According to a dielectric-dependent hybrid with spin–orbit coupling, the interface of CaHfO3 with SrSnO3, pseudomorphic on GdScO3(001) has a VBO (first layer − the second layer) of 0.380 eV, a computed Eg(first layer) of 6.71 eV and a computed Eg(second layer) of 4.50 eV.
According to HSE06 with spin–orbit coupling, ZnSe0.6875Te0.3125/In0.625Al0.1875Ga0.1875P on Zn0.5Mg0.5Se(110) has a VBO (first layer − the second layer) of 0.0247 eV, a computed Eg(first layer) of 1.86 eV and a computed Eg(second layer) of 1.80 eV.